product complex for the gas-phase protonolysis reaction PtF6 + CH3OH → Pt(CH3O)F5 + HF, spin triplet / ωB97X-D3(BJ) / d(H–F) for the bond formed by the reaction 0.94 angstrom / Mayer bond order of the H–F bond formed in the reaction 0.91
RhF6 + HN(CH3)2 → Rh(N(CH3)2)F5 + HF (protonolysis, gas phase) / ωB97X-D3(BJ) / interatomic distance R(H-F) of the newly created bond in the second product 0.93 angstrom / Mayer bond order between the newly bonded H and F atoms in the second product 0.97
the transition state of the gas-phase protolysis ReF6 + HCl → ReClF5 + HF, doublet path / ωB97X-D3(BJ) / H···F separation in the nascent bond 1.29 angstrom / BO_Mayer(H–F) of the forming bond 0.28
activated complex in the gas-phase protolytic reaction between RuO(NH2)F3 and NH3 that yields RuO(NH2)2F2 and HF, singlet PES / ωB97X-D3(BJ) / H···F separation in the nascent bond 1.15 angstrom / BO_Mayer(H–F) of the forming bond 0.49
activated complex in the gas-phase protolytic reaction between SiHF3 and H2 that yields SiH2F2 and HF, singlet PES / ωB97X-D3(BJ) / H···F separation in the nascent bond 1.19 angstrom / BO_Mayer(H–F) of the forming bond 0.38
the transition state of the gas-phase protolysis WOF3I + HI → WOF2I2 + HF, singlet path / ωB97X-D3(BJ) / H···F separation in the nascent bond 1.19 angstrom / BO_Mayer(H–F) of the forming bond 0.40
reactant adduct in the vapor-phase protolysis step AlF3 + HBr → AlBrF2 + HF, multiplicity = 1 / ωB97X-D3(BJ) / d(H–F) for the bond formed by the reaction 2.67 angstrom / Mayer bond order of the H–F bond formed in the reaction 0.00
an intermediate of the gas-phase protolysis PtF6 + CH3CH2OH → Pt(CH3CH2O)F5 + HF, triplet, whose only reacting bonds are the old Pt-F and the new H-F / ωB97X-D3(BJ) / d(H–F) for the bond formed by the reaction 0.95 angstrom / Mayer bond order of the H–F bond formed in the reaction 0.89
activated complex in the gas-phase protolytic reaction between RuF5 and HCOOH that yields Ru(HCOO)F4 and HF, quartet path / ωB97X-D3(BJ) / H···F separation in the nascent bond 0.94 angstrom / BO_Mayer(H–F) of the forming bond 0.91
the transition state of the gas-phase protolysis Ru(NH2)2F3 + NH3 → Ru(NH2)3F2 + HF, doublet path / ωB97X-D3(BJ) / H···F separation in the nascent bond 1.10 angstrom / BO_Mayer(H–F) of the forming bond 0.56